compound & symmetry & method & magnetization M [Bohr magnetons per atom] \\
\hline
FeCoPt6Ni6 & Cm & GGA-PBEsol & 0.73 \\